Computed values

## Sn4GaZnCo6 (No. 191)
PBEsol results
volume: 15.7 Å³ per atom

## PtZr3Se8 (No. 164)
HSE06+D3(BJ) results
remark: doubtful: the gap is so narrow that the bands may be crossed or inverted
computed band gap: 0.09 eV

## SnPb2SrTe4 (No. 123)
mBEEF results
formation energy: -0.74 eV per atom

## KRbSeS (No. 156), constrained to the CsKSeS lattice
PBE0 results
computed smallest direct gap: 2.909 eV

## In2BN2As (No. 156)
PBEsol results
density of states within about 0.4 eV of the Fermi level: 0.140 states/eV per atom

## InZnNbHf (No. 99)
PET-OMAD-S (machine-learned potential) results
lowest optical phonon at the zone centre (negative if imaginary): 91.03 cm⁻¹

## wurtzite magnesium selenide (No. 186), +1.2% (11-20) biaxial strain
r²SCAN results
energy relative to the unstrained cell: 1.732 meV/atom
mean in-plane stress, positive in tension: 0.913 GPa

## AlGa4N2As3 (No. 160), constrained to the Ga4AlN2P3 lattice
rMGGAC results
density of states within about 0.2 eV of the Fermi level: 0.055 states/eV per atom

## GaCo3Sc2 (No. 166), [1-100] axis strained uniaxially by -1%
r²SCAN results
mean transverse strain: 0.297 %

## HfCo2Si2 (No. 139), -0.75% (100) biaxial strain
CHGNet 0.3.0 (machine-learned potential) results
lowest optical phonon at the zone centre (negative if imaginary): 42.30 cm⁻¹

## LiBeZrAu (F-43m)
revTPSS results
volume: 15.2 Å³ per atom

## Cu2BaAsP (No. 107)
PET-OMAD-S (machine-learned potential) results
volume: 19.1 Å³ per atom